Calculated properties

We ran r2SCAN+D3(BJ) on PtI2Br2 (P2/m, #10) and found that its E_form is -0.4 eV/atom. When Zr3MoPt2Si3 (Amm2, #38) is calculated with HSE06 hybrid DFT, the E_form is -1.1 eV/atom. We ran r2SCAN-L on ordered AlAs0.4Sb0.6 (I-4m2, #119) (remark: doubtful: it includes the strain energy of another functional's geometry) and found that its E_form is -0.4 eV/atom. We ran mBEEF on SrAgSb (P63/mmc, #194) and found that its E_form is -0.9 eV/atom. When BeAg2SnS4 (I-4, #82) is calculated with r2SCAN meta-GGA, the E_form is -0.6 eV/atom. We ran r2SCAN meta-GGA on GaAl2PAs2 (I-4m2) and found that its E_form is -0.6 eV/atom. We ran DFT (PBEsol) on Ta2SiB (P63/mmc, #194) and found that its E_form is -0.6 eV/atom. When HfZn2Si (P4/mmm) is calculated with r2SCAN+D3(BJ)-ATM, the E_form is -0.3 eV/atom. When Cd3HgS3Se (Pm, #6) is calculated with AM05, the E_form is -0.5 eV/atom. We ran PBEsol+D3 on SrCu2Se2 (I4/mmm, #139) and found that its E_form is -0.8 eV/atom. We ran PET-OMat-S (machine-learned potential) on MgNbRh2 (P4/mmm) and found that its E_form is -0.5 eV/atom. We ran HSE06 hybrid DFT on Ag3CuAl6 (P-3m1) (remark: doubtful: it includes the strain energy of another functional's geometry) and found that its E_form is -0.1 eV/atom.